Computed values

PBEsol + transition-state theory with r2SCAN vibrations predicts that W5Si3 (space group I4/mcm) (W excess of 0.2 at.%) (remark: the same calculation in r2SCAN missed its lab check on diffusion in compounds; leaves out a mechanism that could be faster; a lower path may exist) has an activation energy for net-transport (non-tracer) diffusion of W along the c axis at 300 °C of 3.60 eV, a log10 D_W (cm²/s) at 100 °C, ∥ c, net transport, not tracer of -49.3, a log10 D_W (cm²/s) at 300 °C, ∥ c, net transport, not tracer of -32.3 and a log10 D_W (cm²/s) at 400 °C, ∥ c, net transport, not tracer of -27.6.